Computed values

[DFT (PBEsol)] monoclinic BaSrPtI (space group P21/m): mean distance from Sr to its 4 nearest neighbours = 3.177 Å, mean distance from Ba to its 4 nearest neighbours = 3.248 Å